Computed values

crystal  space group  system  method  remark  result
GeRhTe₃  R-3  isolated sheet, 2 ML  r2SCAN+D3(BJ)  -  electron affinity 4.44 eV
TiMoSi₃C₅  P3m1  -  DFT-PBEsol  -  density of states within about 0.4 eV of the Fermi energy 0.337 states/eV per atom
ordered Al₀.₅Ga₁.₅GeO₅  Cm  -  MACE-MPA-0+D3(BJ) (machine-learned potential)  -  transverse sound velocity vt of the polycrystalline aggregate 3.852 km s⁻¹; θD from elastic constants 582.8 K
MoRhPt  I4mm  (110) surface, 7.7 Å film  BEEF-vdW  doubtful: it includes the strain energy of another functional's geometry  surface energy per unit area 2.48 J m-2